hexagonal C40 titanium disilicide, +0.5% uniaxial strain along [1-100] by v2-sregTM → DOS within ~0.2 eV of EF 0.391 states/eV per atom